{"compound": "Hf3Pt2SSe9", "space_group": "P3m1", "system": "+1% uniaxial strain along [1-100], other dimensions held", "method": "r²SCAN+rVV10", "calculated direct band gap [eV]": 1.215}
{"compound": "SrCaHf2O6", "space_group": "Pmc21", "method": "r²SCAN+rVV10", "calculated direct band gap [eV]": 4.874}